{"formula": "SbS2", "sg": "P21/c, no. 14", "xc": "r2SCAN, of the electrons alone, at long wavelengths", "birefringence": 0.194, "refractive index": 3.295}
{"formula": "Y3O4I", "sg": "P4/mmm", "xc": "hybrid DFT (HSE06)", "theoretical least direct gap [eV]": 2.96}